Simulation summary

a single Zn adatom at an A step (with a square microfacet) of Ru(0001)
functional: r²SCAN+rVV10
remark: this method missed its lab check on barriers; the program warned about an electronic state; the slab's magnetism may be an artefact
interlayer hopping barrier E_a, upper step edge → lower terrace: 0.231 eV